LDA predicts that 4H-ZnS (space group P63mc) (+1.5% biaxial strain in the (0001) plane, other dimensions held) has a ⟨d_NN⟩ of 2.315 Å, a shortest Zn nearest-neighbour distance of 2.312 Å and a longest center-to-vertex distance in the Zn coordination polyhedron of 2.322 Å.